Mg5Au3 [I4/mcm], v(Mg)⁰ by DFT-r2SCAN => change of the net moment by a vacancy 0.00 μB
V3SiN [Cmcm], Va(N)⁰ by DFT-r2SCAN => change of the net moment by a vacancy 0.00 μB
double perovskite Ca2ScNbO6, v(O)⁰ by DFT-r2SCAN => change of the net moment by a vacancy 0.00 μB
Dy2MgZrO6 [P21/c], v(O)⁰ by DFT-r2SCAN (remark: 4f moments left out) => change of the net moment by a vacancy 0.00 μB
ThHfZr2C4 [R3m], v(C)⁰ by DFT-r2SCAN => change of the net moment by a vacancy 1 μB
Ta12Al3C8 [P63/mcm], v(Al)⁰ by DFT-r2SCAN => change of the net moment by a vacancy 0.00 μB
KZnP [P63/mmc], v(Zn)⁰ by DFT-r2SCAN => change of the net moment by a vacancy 0.76 μB
Sm2O2Te [I4/mmm], v(O)⁰ by DFT-r2SCAN (remark: 4f moments left out) => change of the net moment by a vacancy 0.00 μB
Tb2PbTe [I41/amd], v(Te)⁰ by r2SCANh (remark: 4f moments left out) => change of the net moment by a vacancy 0.00 μB
CuAlGeS4 [I-4], neutral S vacancy by r2SCAN+rVV10 => change of the net moment by a vacancy 0.00 μB
Ag2Zn7 [Cmcm], v(Zn)⁰ by DFT-r2SCAN => change of the net moment by a vacancy 0.00 μB
ThNbC2 [R-3m], v(C)⁰ by DFT-r2SCAN => change of the net moment by a vacancy 0.00 μB
Na2MgGeO4 [Pc], v(Mg)⁰ by DFT-r2SCAN => change of the net moment by a vacancy 2 μB
Mg2CdZnS4 [Pmn21], neutral Zn vacancy by r2SCAN+rVV10 => change of the net moment by a vacancy 0.00 μB
HgGa2Se3 [P21/m], v(Se)⁰ by r2SCAN+D4 => change of the net moment by a vacancy 0.00 μB
Y4CuTe3 [Cmcm], v(Cu)⁰ by DFT-r2SCAN => change of the net moment by a vacancy 1.82 μB
LaRhIn2 [Cmcm], v(La)⁰ by DFT-r2SCAN => change of the net moment by a vacancy 0.00 μB
NaLiBi [Pmmn], neutral Bi vacancy by r2SCAN+rVV10 => change of the net moment by a vacancy 0.00 μB
AgHg2InTe4 [I-42m], v(Te)⁰ by r2SCAN+rVV10 => change of the net moment by a vacancy 0.00 μB
Hf2AlN MAX phase [P63/mmc], neutral N vacancy by DFT-r2SCAN => change of the net moment by a vacancy 0.00 μB
Ti5CN4 [R-3m], v(N)⁰ by DFT-r2SCAN => change of the net moment by a vacancy 0.00 μB
Th2Pd2Bi [P4/mbm], v(Th)⁰ by DFT-r2SCAN => change of the net moment by a vacancy 0.00 μB
galenobismutite (PbBi2S4), v(S)⁰ by r2SCAN+rVV10 => change of the net moment by a vacancy 0.00 μB
Ca2Ag5Zn5 [Pmmm], neutral Zn vacancy by r2SCAN+rVV10 => change of the net moment by a vacancy 0.00 μB